First-principles data

Compound & Symmetry & System & Functional & Remark & Ionization potential [eV] \\
\hline
WMo2Se3Te3 & - & sheet & GGA-PBEsol & doubtful & 4.90 \\
germanium phosphide & R3m & nanosheet, 2 layers & BEEF-vdW & doubtful & 5.53 \\
barium calcium tungstate & Fm-3m & (110) surface, 5.9 Å film & r²SCAN+rVV10 & - & 5.11 \\
BaMgAsH & P4/nmm & (100) surface, 11.0 Å film & r²SCAN & - & 3.88 \\
calcium nitride chloride & P63/mmc & (11-20) surface, 3.6 Å film & HSE & - & 3.34 \\
SrB2C2 & I4/mcm & (101) surface, 8.9 Å film & GAM & - & 3.38 \\
Rb2AuCuTe2 & - & (100)-oriented film, about 8 Å thick (on the ordered crystal's own axes), with Tl for the outermost Rb & r²SCAN & - & 4.62 \\
NaTaN2 & I-42d & (110) surface, 11.3 Å film & HISS & - & 4.71 \\
YAlN2 & Pna21 & (010) surface, 14.0 Å film & GGA-PBEsol & - & 3.99 \\
CsCrTe2 & R-3m & (11-20) surface, 8.3 Å film & r²SCAN & - & 3.46 \\
ordered Sn0.25Ge0.75Se0.75Te0.25 & R3m & (11-20) surface, 10.1 Å film & r²SCAN & - & 4.97 \\
Mg2Al2S3Te2 & P-3m1 & nanosheet, 2 layers & HSE06+D3 & - & 5.78 \\
ordered PbSe0.5Te0.5 & C2/m & (010) surface, 11.1 Å film & GGA-PBEsol & - & 4.55 \\
zinc diarsenide & P43212 & (100) surface, 8.0 Å film & r²SCAN+D3(BJ)-ATM & - & 4.61 \\
ordered In0.8Al0.2P0.8As0.2 & I-4m2 & (100) surface, 8.3 Å film & optPBE-vdW & - & 5.29 \\
BiAsSe3 & - & neutral vacancy on the Se sublattice (next to 3 Bi) in a sheet, 45-atom cell & SCAN+rVV10 & doubtful & 5.57 \\
IrBiSe & P21/c & (100) surface, 12.7 Å film & DFT-LDA & - & 4.53 \\
InAl4As3Sb2 & Cm & (010) surface, 8.4 Å film & rVV10 & - & 5.19 \\
Ba2PN3 & P-1 & (001) surface, 12.5 Å film & HISS+SOC & - & 4.06 \\
InSe3 & P1 & nanosheet, 1 layer & HSE06+D3 & doubtful & 5.71 \\
CsCu2Cl2I & P21/m & (100) surface, 21.2 Å film & HSE & - & 5.42 \\
NaIBr3 & P-1 & (001) surface, 16.1 Å film & TM & - & 6.62 \\
scheelite-type cesium pertechnetate & I41/a & (001) surface, 13.9 Å film & HSE12s & - & 8.80 \\
ZrSnS3Se & Pmn21 & nanosheet, 2 layers & HISS+SOC & doubtful & 7.14 \\